formula; symmetry; system; functional; remark; result
PbBr2 (lead bromide); Pnma; -; rev-vdW-DF2; -; hole effective mass (harmonic mean over directions) 1.079 m0
YNbO4 (yttrium niobate); P2/c; -; GGA-PBEsol; -; "hole effective mass (harmonic mean over directions) 1.711 m0; modulus of rigidity (Hill average) 69.94 GPa; VRH-averaged elastic modulus E 183.3 GPa; ν_H 0.310; speed of sound (longitudinal, polycrystalline) 6.700 km s⁻¹"
CdZnCl4; P2/m; -; GGA-PBE; doubtful; hole effective mass (harmonic mean over directions) 1.311 m0
CdMnS2; Pmn21; -; GGA-PBE; -; "hole effective mass (harmonic mean over directions) 0.318 m0; modulus of rigidity (Hill average) 16.91 GPa; VRH-averaged elastic modulus E 46.12 GPa; maximum site-projected spin moment 4.149 μB"
YSc2N3; I4/mmm; -; r2SCAN meta-GGA; -; "hole effective mass (harmonic mean over directions) 0.359 m0; modulus of rigidity (Hill average) 146.9 GPa; VRH-averaged elastic modulus E 350.4 GPa; single-crystal elastic constant C11 388.8 GPa; single-crystal elastic constant C12 81.11 GPa"
ZrSSe; P3m1; sheet, 2 layers; rev-vdW-DF2; -; hole effective mass (harmonic mean over directions) 0.208 m0
CdMgAl4O8; F-43m; -; GGA-PBEsol; doubtful; hole effective mass (harmonic mean over directions) 1.064 m0
CaGe2Sn3O6; Cm; -; GGA-PBEsol; -; "hole effective mass (harmonic mean over directions) 1.601 m0; maximum zone-centre phonon frequency ω_max of the modelled cell 556.4 cm-1"
InGa5Se4S2; Cm; atomically thin sheet, thickness of 2 layers; PBE+D3(BJ); doubtful; hole effective mass (harmonic mean over directions) 3.881 m0
AgP2SbSe6; C2; atomically thin sheet, 1L; r2SCAN+rVV10; -; hole effective mass (harmonic mean over directions) 0.989 m0
PAsO4; Pnma; atomically thin sheet, 1L; r2SCAN+D3(BJ); doubtful; hole effective mass (harmonic mean over directions) 4.772 m0
BaCaHfZrO6; I-4; -; DFT-LDA; doubtful; hole effective mass (harmonic mean over directions) 1.287 m0
HgMgS2; P3m1; -; GGA-PBEsol; -; hole effective mass (harmonic mean over directions) 0.301 m0
W2Se3Te; Pmn21; atomically thin sheet, thickness of 2 layers; r2SCAN meta-GGA; -; hole effective mass (harmonic mean over directions) 0.469 m0
B2PN; Cm; -; GFN1-xTB (tight binding); -; "hole effective mass (harmonic mean over directions) 0.619 m0; modulus of rigidity (Hill average) 203.6 GPa; VRH-averaged elastic modulus E 476.2 GPa; maximum zone-centre phonon frequency ω_max of the modelled cell 981.6 cm-1; alloy formation enthalpy from the P63mc parent compounds BN and BP 327.5 meV/atom; ν_H 0.169"
YInSc2N4; Pmm2; -; WC; -; hole effective mass (harmonic mean over directions) 0.425 m0